Simulation summary

Pnma SrSnO3(001) on F-43m YPtSb(110) / r2SCAN+rVV10 / work of separation: 2.04 J/m² / shortest distance across: 2.05 Å / interface dipole: 0.58 eV